First-principles data

Eu(NH3)2(BH4)2 (Pbcn) by r2SCAN+rVV10 => net magnetic moment μ 0.37 μ_B/atom